{"compound": "InSc4N5", "space_group": "R-3m, no. 166", "method": "WC", "theoretical largest spacing between adjacent energy levels near the Fermi level [eV]": 0.391, "theoretical gap between the highest occupied and lowest unoccupied levels [eV]": 0.391}
{"compound": "defect chalcopyrite Al2CdTe4", "method": "DFT-HSE06", "theoretical largest spacing between adjacent energy levels near the Fermi level [eV]": 2.418, "theoretical gap between the highest occupied and lowest unoccupied levels [eV]": 2.418}